crystal; system; theory; remark; reaction energy of the ligand's uptake [eV]
fluorinated (-111)-oriented slab of monoclinic ZrO2 with 18.0 × 10¹⁴ fluorine atoms per cm²; "reaction ZrBr3* + F* + SiBr4(g) → ZrBr4* + SiFBr3(g) at a top Zr atom (originally bonded to 6 F; already out on the surface, 6.4 Å from its lattice site), restructured surface, 1.33 nm² supercell"; RPBE//r²SCAN+rVV10; "not checked against measurements; a state may be metastable; the surface has many rebuilt forms, and lower ones may exist; the surface is metastable, as it has a lower form"; 0.20